Calculated properties

DFT-PBE predicts that the (100) face of cubic protactinium monocarbide (space group Fm-3m) has an E_surf of 1.30 J/m².
VASP (PBEsol with hybrid band edges) gives InAs:Zn (47% GaAs, [Zn] = 10^17.98 cm⁻³, growth temperature 700 °C, anion share 0.58) a log10 of the hole concentration in cm⁻³ of 17.92, an acceptor ionization energy of 0.0190 eV, a common logarithm of the compensating charge per cubic centimetre of 14.84, a solid solubility as log10(atoms/cm³) of 20.11 and a thermodynamic supersaturation of -0.694 eV.
DFT-r2SCAN gives the (101) face of tetragonal AcIrSi (space group I41md) an E_surf of 1.13 J/m².
DFT-HSE06 predicts that rhombohedral ScGaO3 (space group R-3) has a theoretical E_g of 6.20 eV.
DFT-r2SCAN gives Y2O2(CO3) (space group Cmcm) a self-trapping energy for holes of 0.64 eV and a hole polaron level above the VBM of 2.14 eV.
DFT-r2SCAN gives AgSb3P12 (space group Pnma) a net magnetic moment μ of 0.00 μ_B/atom.
DFT-r2SCAN gives orthorhombic NdNiAl2 (space group Cmcm) an E_f of -0.62 eV/atom.
VASP (PBE, initial state) gives the +0.5%-strained HO–Si–Si(O)–Cl dimer configuration an oxygen 1s binding-energy shift ΔE_B of -0.33 eV and a right-atom Si 2p core level shift of 0.74 eV.
In experiments on NaBiO3 (R-3), the band gap is 2.6 eV. DFT-HSE06 predicts that monoclinic sodium bismuthate (space group C2/m) has a theoretical E_g of 2.52 eV.
Measurements on TlInSe2 (I4/mcm) find a density of 7.18 g/cm³ (tetragonal, single crystal, 293 K). r2SCAN+rVV10 predicts that tetragonal TlInSe2 (space group I4/mcm) has a calculated density of 7.11 g/cm³, an energy above the convex hull of competing phases of -41 meV atom⁻¹ and an atomization energy per atom of 3.27 eV/atom.
DFT-r2SCAN gives cubic Li7BiO2 (space group Fd-3m) a calculated density of 3.94 g/cm³, an energy above the convex hull of competing phases of 155 meV atom⁻¹ and an atomization energy per atom of 3.19 eV/atom.
DFT-r2SCAN predicts that rhombohedral TbNbC2 (space group R-3m) has an E_f of -0.55 eV/atom.
VASP (RPBE) predicts that +1% strained Pt/Rh(111) has an ε_d of -2.32 eV, an energy of the most favorable exchange with the second layer of 0.29 eV, an OH adsorption energy relative to the scaling line of 0.11 eV, an overpotential for ORR of 0.520 V and a η_HER of 0.02 V.
r2SCAN+rVV10 predicts that the (01-13) surface of Zr2N2S (space group P-3m1) has an E_surf of 1.56 J/m².
DFT-PBE predicts that the (0001) face of hexagonal HfRe2 (space group P63/mmc) (another cut) has an E_surf of 2.99 J/m².
learned potential, on a structure that it relaxed and DFT didn't gives the (100) face of Cu2MnAl Heusler alloy (space group Fm-3m) an E_ads(Cl) (MLIP relaxation and energy) of -1.72 eV, a MLIP adsorption energy of OH (MLIP-relaxed structure) of -1.29 eV and a ΔE_ads(Cl) − ΔE_ads(OH) (MLIP energies, MLIP-relaxed geometry) of -0.42 eV.